DFT results

aluminum nitride AlN, Cl(N), q = +2, n_def = 1 × 10²⁰ cm⁻³, no scattering by free carriers by HSE06 (partly with r2SCAN force constants) + T-matrix and Boltzmann transport (remark: the same calculation in r2SCAN missed its lab check on dopants that give free carriers; the defect's scattering is probably a little low) => κ_lat perpendicular to c at room temperature 171 W/(m·K), κ_ph(300 K) along c 161 W/(m·K)